At the ωB97M-V/SMD//B3LYP-D4 level, the intermediate in the aqueous cleavage of the Si-C bond of SiF3-CH2F (a cluster model of a low-k film, as made or after a plasma) by OH⁻ (3 further explicit waters, etchant at 1 mol/L, associative path; at this point: adduct) shows a WBI(Si–C_leaving) of 0.72, an IAO net charge q(Si) of the central atom of 1.91 e, an intrinsic atomic orbital (IAO) charge of the departing carbon of -0.40 e and a new-bond Si–O Wiberg index of 0.69.
At the ωB97M-V/SMD//B3LYP-D4 level, the intermediate in the aqueous cleavage of the Si-C bond of Si(OH)2-CH2 in the ring Si(OH)2CH2(SiH2CH2)2 (a cluster model of SiC or SiCO) by HF (3 further explicit waters, etchant at 1 mol/L, associative path; at this point: adduct) shows a WBI(Si–C_leaving) of 0.76, an IAO net charge q(Si) of the central atom of 1.71 e, an intrinsic atomic orbital (IAO) charge of the departing carbon of -1.10 e and a new-bond Si–F Wiberg index of 0.43.
At the ωB97M-V/SMD//B3LYP-D4 level, the first transition state in the aqueous cleavage of the Si-C bond of Si(OH)F2-CH2SiH3 (a cluster model of SiC or SiCO) by water (helped by NH3) (3 further explicit waters, etchant at 1 mol/L, associative path; at this point: Si-O forms and H transfer) shows a WBI(Si–C_leaving) of 0.79, an IAO net charge q(Si) of the central atom of 1.89 e, an intrinsic atomic orbital (IAO) charge of the departing carbon of -1.12 e and a Wiberg bond index of the forming Si–O bond of 0.25.
According to ωB97M-V/SMD//B3LYP-D4, the intermediate in the aqueous oxidation of the Si-C bond of Si(OH)2F-CH2SiH3 (a cluster model of SiC or SiCO) by H2O2 with F⁻ (3 further explicit waters, etchant at 1 mol/L, its parts already together, multistep oxidation; at this point: adduct) has a WBI(Si–C_leaving) of 0.74, an IAO net charge q(Si) of the central atom of 1.82 e and an intrinsic atomic orbital (IAO) charge of the departing carbon of -1.12 e.
At the ωB97M-V/SMD//B3LYP-D4 level, the first transition state in the aqueous cleavage of the Si-C bond of SiF3-CH=CH2 (a cluster model of a low-k film, as made or after a plasma) by HF (3 further explicit waters, etchant at 1 mol/L, associative path; at this point: Si-F forms and H transfer) shows a WBI(Si–C_leaving) of 0.82, an IAO net charge q(Si) of the central atom of 1.97 e, an intrinsic atomic orbital (IAO) charge of the departing carbon of -0.64 e and a Wiberg bond index of the forming Si–F bond of 0.15.
According to ωB97M-V/SMD//B3LYP-D4, the intermediate in the aqueous oxidation of the Si-C bond of Si(OH)F2-CH3 (a cluster model of a low-k organosilicate) by H2O2 with F⁻ (3 further explicit waters, etchant at 1 mol/L, its parts already together, multistep oxidation; at this point: adduct) has a WBI(Si–C_leaving) of 0.77, an IAO net charge q(Si) of the central atom of 1.87 e and an intrinsic atomic orbital (IAO) charge of the departing carbon of -0.93 e.
According to ωB97M-V/SMD//B3LYP-D4, the intermediate in the aqueous cleavage of the Si-C bond of Si(OH)3-CH2F (a cluster model of a low-k film, as made or after a plasma) by HF2⁻ (3 further explicit waters, etchant at 1 mol/L, associative path; at this point: adduct) has a WBI(Si–C_leaving) of 0.72, an IAO net charge q(Si) of the central atom of 1.81 e, an intrinsic atomic orbital (IAO) charge of the departing carbon of -0.38 e and a new-bond Si–F Wiberg index of 0.44.
At the ωB97M-V/SMD//B3LYP-D4 level, the first transition state in the aqueous cleavage of the Si-C bond of Si(OH)F2-CH2SiH3 (a cluster model of SiC or SiCO) by two HF (3 further explicit waters, etchant at 1 mol/L, its parts already together, associative path; at this point: Si-F forms and 4 H transfers) shows a WBI(Si–C_leaving) of 0.79, an IAO net charge q(Si) of the central atom of 1.90 e, an intrinsic atomic orbital (IAO) charge of the departing carbon of -1.13 e and a Wiberg bond index of the forming Si–F bond of 0.23.